First-principles data

1. Ta<sub>3</sub>W<sub>2</sub>Ru(110) surface (P4/mmm), d<sub>slab</sub> = 4.5 Å: vdW-DF2 (remark: doubtful) density of states N(E) averaged over approximately E<sub>F</sub> ± 0.2 eV 1.285 states/eV per atom